Simulation summary

crystal & symmetry & system & functional & remark & result \\
\hline
Ga7Te10 & No. 155 & tellurium-site lead (PbTe) (site 1 of 5), 1/20 substitution & PBEsol & - & substitution energy 1.63 eV \\
LuLi2Ag3 & No. 164 & - & PET-OMAD-S (machine-learned potential) & - & cell volume per atom 17.9 Å^3/atom \\
Sr2IrZn & No. 160 & - & r2SCAN & - & lattice constant a 4.344 Å; length of lattice vector c 24.04 Å \\
PtCuAl & P-3m1 & (11-20) surface, 6.4 Å film & HSE06 & doubtful & electronic DOS in a window of about ±0.2 eV centered on the Fermi energy 0.374 states/eV per atom \\
W2ReS3Se3 & No. 8 & 2D sheet, 1-layer & r2SCAN+D3(BJ) & - & cleavage energy 0.47 J/m² \\
Fr4ZnP2 & No. 166 & phosphorus-site silicon (SiP), 1/8 substitution & PBEsol & - & net spin magnetisation per cell 1 Bohr magnetons; highest spin moment of any atom 0.209 Bohr magnetons \\
Ba2TiFeO6 & No. 225 & titanium-site molybdenum (MoTi), 1/4 substitution & PBEsol+DMFT & - & largest screened d-shell local moment in the paramagnetic phase 4.395 Bohr magnetons; maximum instantaneous local moment of a d shell 4.463 Bohr magnetons \\
MoCo2Pt & - & (100) surface slab, ~7 Å thick & r2SCAN & - & electronic DOS in a window of about ±0.2 eV centered on the Fermi energy 0.843 states/eV per atom; spin polarisation near the Fermi level -5.81 %; highest spin moment of any atom 1.964 Bohr magnetons \\
LiNi2Cu9 & No. 164 & - & r2SCAN+rVV10 & - & E_form 0.01 eV per atom \\
Sr2SbBr & - & (001) surface slab, t_film ≈ 10 Å, surface ∥ parent {100}_cubic & HSE06 & - & ionisation energy 4.13 eV \\
EuZnSbF & - & (100) surface slab, ~8 Å thick & HSE06 & - & net magnetization 1.75 Bohr magnetons per atom \\
Y5GeTe4 & No. 87 & (001) slab, t_film = 9.0 Å & r2SCAN & - & electronic DOS in a window of about ±0.2 eV centered on the Fermi energy 0.447 states/eV per atom \\
Nb2WSe2S4 & Cm & - & rVV10 & - & cell volume per atom 20.8 Å^3/atom \\
Ca2MgSe3 & No. 71 & (100) slab, t_film = 4.0 Å & PBEsol & - & electron affinity (EA) 2.63 eV \\
Rb2Cd2OSe2 & No. 12 & (010) slab, t_film = 10.6 Å & r2SCAN & - & ionisation energy 4.77 eV \\
Hf2RuGe2 & P4/mbm & neutral Hf vacancy, 30-atom cell, from the pure elements & SevenNet-0 (machine-learned potential) & - & ΔEf 2.18 eV \\